{"compound": "bare rutile SnO₂(110)", "system": "ordered monolayer of the phosphonic acid C11H25O3P (R-PO(OH)2 → RPO3H* + H*, R = undecyl, H* on a surface anion), molecules packed at 3.11 per nm², 2 to a cell", "method": "rev-vdW-DF2", "remark": "this kind of calculation missed its lab check; sensitive to the slab's thickness; such changes were mostly too negative; a proton has passed between the heads, so the equation gives their average form", "surface-dipole contribution to the work function change on coating (vacuum-level step, no band bending) [eV]": -1.34}
{"compound": "MoSSe (Se-Mo-S upward) sliding atop MoSSe (S-Mo-Se upward) from AbA BcB to AbA CaC stacking", "system": "out-of-plane pressure of 2 GPa, stacking labeled bottom to top, anions in uppercase", "method": "optB86b-vdW", "remark": "not checked against measurements", "lattice constant (fixed at the monolayer value) [Å]": 3.225, "change in the electrostatic potential step (top vacuum minus bottom vacuum) [mV]": 120.5, "switchable 2D sheet polarization (half the size of the change in dipole per area normal to the plane) [pC/m]": 0.533, "2D elastic coefficient C11 for an individual layer [N/m]": 127.1, "2D elastic coefficient C12 for an individual layer [N/m]": 28.4}
{"compound": "cleavage of the Ti-O bond in Ti(OH)₃-OSi(OH)₃ (a model cluster for Ti silicate) by aqueous H₃PO₄", "system": "3 additional explicit water molecules, 1 M etchant, pathway in which the metal first binds the incoming group", "method": "ωB97M-V/C-PCM//B3LYP-D4", "remark": "this method missed its lab check; includes the metal's uptake of water; the metal may hold too few waters; forms with a further bridge, which can be much lower, were left out", "Gibbs free energy of the reactant complex relative to the separated reactants at 25 °C [kJ/mol]": -24.1, "ΔG(INT1) at 25 °C relative to separated reactants (scissile bond intact, incoming non-water ligand coordinated to the metal) [kJ/mol]": -47.0, "ΔG of TS2 vs. separated reactants (Ti–O formation, 25 °C) [kJ/mol]": -0.5, "Gibbs free energy of the second intermediate (bond intact, new non-water ligand on the metal) relative to the separated reactants at 25 °C [kJ/mol]": -42.3, "ΔG‡ for H transfer via TS3 measured from the separated reactants at 25 °C [kJ/mol]": -7.1}
{"compound": "SiO₂ on the polar planes of Al₀.₂₅Ga₀.₇₅N", "system": "O atom (bonded to 1 Si at 1.64 Å and 2 Ga at 1.95 to 2.10 Å; 2.1 Å from the defect's centre; 0.6 Å into the amorphous SiO2 from the interface at the metal face (0001) of Al0.25Ga0.75N) at a Ga dangling bond (backed by three N) (charge +1; 0.7 Å into the Al0.25Ga0.75N from the interface at the metal face (0001) of Al0.25Ga0.75N) in a stack", "method": "HSE06 ΔSCF", "remark": "atoms' shifts narrowly missed their lab check; one small model of the interface", "O 1s core-level shift (CLS) referenced to the same atom in the defect-free cell [eV]": 1.48}
{"compound": "the aqueous cleavage of the Si-O bond of Si(OH)F2-OSiH3 (a cluster model of SiO2) by H3PO4", "system": "4 further explicit waters, etchant at 1 mol/L, associative path", "method": "ωB97M-V/C-PCM//B3LYP-D4", "remark": "this method missed its lab check; the change with temperature is unreliable", "decadic logarithm of the Eyring–Polanyi rate per bond in s⁻¹ at 80 °C with etchant at 1 mol dm⁻³": 3.9, "decadic logarithm of the Eyring–Polanyi rate per bond in s⁻¹ at 160 °C with etchant at 1 mol dm⁻³": 3.7}
{"compound": "TaSi2", "space_group": "P6222", "system": "Y on Ta's site", "method": "r2SCAN meta-GGA", "q_Bader(Y) [e]": 1.33, "local magnetic moment on Y [μ_B]": 0, "relaxation volume [Å3]": 11.6, "closest Y-Si contact [Å]": 2.68, "closest Y-Ta contact [Å]": 3.25}
{"compound": "bare amorphous Al2O3", "system": "one impact of a neutral 50 eV Ar atom, incident along the normal, on a line that passes 0.79 Å from O 0.6 Å below the top and 0.88 Å from Al 1.2 Å below the top, slab at 0 K, depths below the host's highest atom, negative above it", "method": "r²SCAN molecular dynamics", "remark": "one trajectory, not a mean; a learned potential made the glass", "distance of the incident particle from the nearest target atom 0.8 fs into the simulation [Å]": 3.36, "distance of the incident particle from the nearest target atom 5 fs into the simulation [Å]": 2.73, "distance of the incident particle from the nearest target atom 9.2 fs into the simulation [Å]": 2.13, "distance of the incident particle from the nearest target atom 13.4 fs into the simulation [Å]": 1.65, "distance of the incident particle from the nearest target atom 19 fs into the simulation [Å]": 1.50, "distance of the incident particle from the nearest target atom 20 fs into the simulation [Å]": 1.46}
{"compound": "reaction HfH(cyclo[CCHCHCHCH])(NH)* → HfH(NH)* + cyclo[CCHCHCHCH]* on Hf/N-terminated HfN(100)", "method": "optB88-vdW//rev-vdW-DF2", "remark": "this method puts whole depositions too far uphill", "reaction energy for separately adsorbed reactants and products [eV]": 1.47}
{"compound": "interstitial O in amorphous In-Zn oxide (In:Zn = 1:2)", "method": "HSE06 (relaxed in HSE06)", "remark": "a learned potential made the glass; not checked against measurements; it may sooner change its charge at some sites; a lower hop is often missed", "standard deviation over sites of the lowest single-hop barrier (charge -2, the spare oxide ion moves on) [eV]": 0.35}
{"compound": "monoclinic Ga₂O₃", "system": "lithium atom occupying a gallium lattice site complexed with a titanium atom occupying a gallium lattice site, charge +2, spin 3/2, on the Ga site with 4 O at a mean 1.84 Å and the Ga site with 6 O at a mean 2.00 Å, about Cs symmetry, nucleus: Ga with 6 O at 1.93 to 2.06 Å, 4.4 Å from the atom with the most spin, mean of 2 alike", "method": "DD-PBE0 on HSE06 geometries", "remark": "the ground state is unsure; the sign means little, as η is near 1", "⁶⁹Ga quadrupolar coupling constant CQ [MHz]": 10.8}
{"compound": "uncharged aqueous species [MoO₂(C₂HO₄)₂(C₂H₂O₄)]", "system": "distorted octahedral, singlet, ligand bound by 4 carboxyl O, protonated at carboxyl O ×4; ligand, in any protonation state: oxalate", "method": "ωB97M-V/SMD//B3LYP-D4 with no outer waters", "minimum Wiberg bond order between Mo and a carboxyl O of the ligand": 0.19, "Mo–O(ligand carboxyl) Wiberg bond order (max.)": 0.55, "Wiberg bond order, Mo–oxo (minimum)": 1.84, "maximum Mo–O(oxo) Wiberg bond index (WBI)": 1.87}
{"compound": "otherwise H-saturated Ge(001)(2×1)", "system": "reaction Si2H6(g) → SiH3* + SiH3* (dissociative adsorption; SiH3 goes to the Ge atom and SiH3 to the Sn atom) at neighbouring atoms of two dimers in one row (bare Ge and bare Sn), lateral cell area of 2.56 nm²", "method": "HSE06-D3(BJ)//r²SCAN+rVV10", "remark": "r2SCAN+rVV10 missed its lab check on barriers; a lower path may exist", "Ea from the adsorbed state [eV]": 0.63, "transition-state energy relative to the separated reactants [eV]": -0.03, "reverse reaction barrier [eV]": 2.18, "energetic span of the reaction path (largest rise from any state to a later one) [eV]": 0.63}
{"compound": "aqueous conversion of [As(PO4)(OH)2]²⁻ (trigonal pyramidal, singlet, ligand bound by 1 phosphoryl O) to [AsO(HPO4)(OH)]²⁻ (trigonal pyramidal, singlet, ligand bound by 1 phosphoryl O, protonated at phosphoryl O)", "system": "balanced by liquid water; ligand, in any protonation state: phosphate", "method": "LC-ωPBE-D3(BJ)/SMD//B3LYP-D4 with no outer waters", "remark": "not checked against measurements", "standard Gibbs energy change (ΔG°, 25 °C) [kJ/mol]": 11.8}
{"compound": "protolytic cleavage of a ligand from Al(CH₃)₃ by (CH₃)₂NNH₂ yielding Al(CH₃N(CH₃)NH)(CH₃)₂ and CH₄ in the gas phase", "method": "PW6B95-D3(BJ)//ωB97X-D3(BJ)", "remark": "the same calculation in ωB97M-V missed its lab check on activation energies", "298 K activation enthalpy for the singlet channel measured from the separated-reactant asymptote [kJ/mol]": 10.6}
{"compound": "F substituting for S in an isolated 2H-WS₂ monolayer biaxially compressed by 2%", "method": "r²SCAN+rVV10 + SOC", "remark": "such values missed their lab check", "(+/0) level relative to the valence band maximum [eV]": 0.84, "(+/0) level's depth below the conduction band minimum [eV]": 0.92, "Fermi-level position of the +1/0 charge-state transition, with the vacuum level as zero [eV]": -4.81, "(0/-) level relative to the valence band maximum [eV]": 1.70, "(0/-) level's depth below the conduction band minimum [eV]": 0.06, "Fermi-level position of the 0/-1 charge-state transition, with the vacuum level as zero [eV]": -3.95}
{"compound": "the reaction MoOCl4* → MoOCl3* + Cl* on Si-terminated Mo3Si(110) precovered with 7.4 Cl per nm²", "system": "1.35 nm² cell", "method": "RPBE//rev-vdW-DF2", "remark": "the layer rearranges into a higher form than its reference, and a lower one may exist; any barrier to entering the layer is left out; only an estimate, as no saddle converged", "energy of the activated complex relative to the reactant in the gas phase [eV]": 3.23}